formula & symmetry & case & theory & result \\
\hline
Pd4AuSn & C2/m & -1.5% uniaxial strain along [001] & HSE06 & lowest optical-branch frequency at the BZ center (negative for an imaginary mode) 94.23 cm⁻¹ \\
YHfCu$_{2}$ & #123 & - & SevenNet-0 (machine-learned potential) & lowest optical-branch frequency at the BZ center (negative for an imaginary mode) 73.92 cm⁻¹ \\
SrScIn & #129 & - & PET-OMAD-S (machine-learned potential) & lowest optical-branch frequency at the BZ center (negative for an imaginary mode) 79.13 cm⁻¹ \\
MgGa2PbN4 & I-42m & on the lattice of MgGa2SnN4 & PBEsol & lowest optical-branch frequency at the BZ center (negative for an imaginary mode) 135.4 cm⁻¹ \\
tetragonal CaWO$_{4}$ & - & at 12 gigapascals & PBEsol & lowest optical-branch frequency at the BZ center (negative for an imaginary mode) 70.70 cm⁻¹ \\
K$_{2}$ZnGeCl$_{6}$ & #146 & - & HSE06 & lowest optical-branch frequency at the BZ center (negative for an imaginary mode) 31.89 cm⁻¹ \\
ordered W$_{0.75}$Mo$_{0.25}$Ge$_{0.25}$Si$_{1.75}$ & #99 & - & PBEsol & lowest optical-branch frequency at the BZ center (negative for an imaginary mode) 89.87 cm⁻¹; e-ph resistivity at 300 K (I ∥ ab) 15.06 μΩ cm; e-ph resistivity at 300 K (I ∥ c) 10.51 μΩ cm; e-ph coupling constant 0.092; electron mean free path λ (300 K) 38.78 nm \\
LaCoSn5 & P4/mmm & - & LDA & lowest optical-branch frequency at the BZ center (negative for an imaginary mode) 12.49 cm⁻¹ \\
AgSnCl3 & P1 & - & PBEsol & lowest optical-branch frequency at the BZ center (negative for an imaginary mode) 28.98 cm⁻¹; ε$_{∞}$ (isotropic average) 3.932; orientationally averaged refractive index in the long-wavelength limit 1.983 \\
RhPtAl$_{2}$ & #65 & - & MACE-MPA-0 (machine-learned potential) & lowest optical-branch frequency at the BZ center (negative for an imaginary mode) 54.47 cm⁻¹ \\
BaAlAs2O8 & P-3m1 & - & r2SCAN & lowest optical-branch frequency at the BZ center (negative for an imaginary mode) -74.79 cm⁻¹ \\
Zr$_{2}$CoNi & #11 & at 4 gigapascals & PBEsol & lowest optical-branch frequency at the BZ center (negative for an imaginary mode) 95.25 cm⁻¹ \\
RuPtO4 & Cmmm & +1.2% biaxial strain in the (001) plane & PBEsol & lowest optical-branch frequency at the BZ center (negative for an imaginary mode) 103.7 cm⁻¹ \\
La2AgIn3 & P3m1 & at 1.5 GPa & PET-MAD-S 1.6 (machine-learned potential) & lowest optical-branch frequency at the BZ center (negative for an imaginary mode) 77.54 cm⁻¹ \\
Mg4ZnCdS6 & C2/m & at 5 GPa & r2SCAN & lowest optical-branch frequency at the BZ center (negative for an imaginary mode) 80.52 cm⁻¹; ε$_{∞}$ (isotropic average) 5.759; orientationally averaged refractive index in the long-wavelength limit 2.400 \\
GaSnSe3 & P-31m & +0.75% biaxial strain in the (0001) plane & rVV10 & lowest optical-branch frequency at the BZ center (negative for an imaginary mode) 28.95 cm⁻¹ \\
InAl$_{5}$As$_{3}$Bi$_{3}$ & #156 & using the InAl$_{5}$As$_{3}$Sb$_{3}$ cell parameters & r2SCAN & lowest optical-branch frequency at the BZ center (negative for an imaginary mode) 26.18 cm⁻¹ \\
Sr$_{6}$S$_{5}$Se & #12 & biaxially strained by +1.5% in the (001) plane & MACE-MPA-0 (machine-learned potential) & lowest optical-branch frequency at the BZ center (negative for an imaginary mode) 84.39 cm⁻¹ \\
SrLaPt2Zn2 & P-3m1 & - & PET-OMat-S (machine-learned potential) & lowest optical-branch frequency at the BZ center (negative for an imaginary mode) 54.58 cm⁻¹ \\
TaVNbRu & #99 & - & r2SCAN & lowest optical-branch frequency at the BZ center (negative for an imaginary mode) 136.3 cm⁻¹ \\
CaPdAlSi2 & I-4m2 & +3.6% biaxial strain in the (100) plane & SevenNet-l3i5 (machine-learned potential) & lowest optical-branch frequency at the BZ center (negative for an imaginary mode) -49.77 cm⁻¹ \\
BeMn4Se2Te3 & Cm & on the lattice of BeCd4Se2Te3 & HSE06 & lowest optical-branch frequency at the BZ center (negative for an imaginary mode) 41.90 cm⁻¹ \\
L10 ZnPt & - & - & HSE06 & lowest optical-branch frequency at the BZ center (negative for an imaginary mode) 157.3 cm⁻¹ \\
BeTe & F-43m & +2.25% shear strain between [110] and [001] & r2SCAN & lowest optical-branch frequency at the BZ center (negative for an imaginary mode) 448.2 cm⁻¹ \\